DFT results

When Zn solute at the Σ9(114)[1-10] STGB in bcc W (W substitutional site, 2.1 Å off the boundary plane, 1 solute/0.85 nm²) is calculated with r²SCAN (remark: this method missed its lab check), the segregation energy from a substitutional site in bulk W (negative if bound) is -0.21 eV.